DFT results

ωB97M-V//PBE0-D3(BJ) predicts that the gas-phase reaction Si(OMe)4 + H2O → Si(OH)(OMe)3 + MeOH (remark: not checked against measurements; the barrier from the reactants' complex may be much higher) has an apparent enthalpy barrier of the single step at 298 K, relative to infinitely separated reactants of 86.7 kJ/mol, an activation Gibbs energy ΔG‡ at 298 K and 1 bar for a single step, with separated reactants as the zero of energy of 137 kJ/mol, an activation Gibbs energy ΔG‡ at 500 K and 1 bar for a single step, with separated reactants as the zero of energy of 170 kJ/mol and an activation Gibbs energy ΔG‡ at 700 K and 1 bar for a single step, with separated reactants as the zero of energy of 201 kJ/mol.
r²SCAN-D4/SMD//B3LYP-D4 predicts that aqueous-phase In–P bond scission in the InP cluster model In(OH)2(H2O)-PH2 by CH3COOH (plus 3 explicit H2O, etchant conc. 1 M, route beginning with attachment of the incoming group to the metal) (remark: this method missed its lab check; includes the metal's uptake of water; the metal may hold too few waters) has a G(INT3) − G(separated reactants) at 25 °C with the bond intact and a new non-water group bound to the metal of -15.9 kJ/mol and a free energy of the product complex with respect to the isolated reactants at 25 °C of -6.9 kJ/mol.